DFT results

zinc succinate in C2 / r²SCAN / r2SCAN Eg w/o SOC: 5.54 eV
HfNiSr2S5 in Cmc2_1 / r²SCAN / electron effective mass: 1.80 m0
CoMg30SrO32 in P4/mmm / r2SCAN+U / average Bader volume of Sr: 13.1 Å3 / average Bader volume of Mg: 4.5 Å3 / average Bader volume of Co: 8.8 Å3 / average Bader volume of O: 14.3 Å3
Ag2CdSnSe3S in Cm / r2SCAN+rVV10 / K/G: 4.48 / longitudinal wave speed cL: 3.52 km/s / transverse wave speed cT: 1.46 km/s / mean acoustic wave velocity: 1.65 km/s / Debye temperature: 165 K / minimum lattice contribution to the thermal conductivity: 0.40 W/m·K
Cr3Fe2O12 in Pbcn / r2SCAN+U / distance between the nearest chromium and oxygen atoms: 1.63 Å / distance between the nearest iron and oxygen atoms: 1.96 Å
BaBiO4B in Pnma / r²SCAN / valence-band separation Ev1 − Ev2: 0.00 eV
Ni2GaAl4 in R-3m / r²SCAN / mean net atomic charge of Ni from Bader analysis: -3.08 e / mean net atomic charge of Ga from Bader analysis: -0.35 e / mean net atomic charge of Al from Bader analysis: 1.63 e
NiSbS in Pmn21 / r2SCAN with spin–orbit coupling / magnetic anisotropy constant K: 0.59 MJ/m³ / magnetocrystalline energy: 0.20 meV per magnetic atom / magnetization due to electron spin: 0.11 T